Computed values

Within HSE, tetragonal MgAgSn2 (P4/mmm) (remark: doubtful: it includes the strain energy of another functional's geometry) is found to have an E_form of -0.01 eV per atom.

orthorhombic CsInBr3 (Imm2) was studied in optB86b-vdW (remark: doubtful: it includes the strain energy of another functional's geometry), where its E_form equals -1.45 eV per atom.

Within LDA, hexagonal TiPdAs (P-62m) (remark: doubtful: it includes the strain energy of another functional's geometry) is found to have an E_form of -0.76 eV per atom.

monoclinic BaSnO3 (C2/m) was studied in vdW-DF-cx (remark: doubtful: it includes the strain energy of another functional's geometry), where its E_form equals -2.24 eV per atom.

InGaPSb (P2221) was studied in PET-OMAD-S (machine-learned potential), where its E_form equals -0.13 eV per atom.

tetragonal PdCuZnAl (P4mm) was studied in LDA (remark: doubtful: it includes the strain energy of another functional's geometry), where its E_form equals -0.46 eV per atom.

NbRhCo4 (F-43m) was studied in TM, where its E_form equals -0.16 eV per atom.

rhombohedral Cs3PS3 (R3m) was studied in HSE, where its E_form equals -1.01 eV per atom.